{"compound": "Ge9Si2C5", "space_group": "No. 6", "method": "PET-MAD-S 1.6 (machine-learned potential)", "shear modulus (Hill average) [GPa]": 31.63, "Young's modulus (Hill average) [GPa]": 83.85, "Poisson's ratio (Hill average)": 0.325, "longitudinal speed of sound in a polycrystal [km/s]": 5.014, "transverse speed of sound in a polycrystal [km/s]": 2.551, "elastic Debye temperature [K]": 334.8}
{"compound": "Ti3Ni3Ga2B", "space_group": "No. 38", "system": "biaxial ε∥ = +2%, (001) plane", "method": "DFT (PBEsol)", "longest distance from Ga to its first shell of neighbours [Å]": 3.043, "strain normal to the (001) plane [%]": -1.739}
{"compound": "SnGeSi2O8", "space_group": "No. 35", "system": "biaxial ε∥ = -2%, (001) plane", "method": "DFT (PBEsol)", "volume [Å³ per atom]": 9}
{"compound": "C15 YIr2", "system": "-1.5% (001) biaxial strain, out-of-plane dimension fixed", "method": "MACE-MPA-0 (machine-learned potential)", "energy relative to the unstrained cell [meV/atom]": 11.83, "mean in-plane stress, positive in tension [GPa]": -7.241}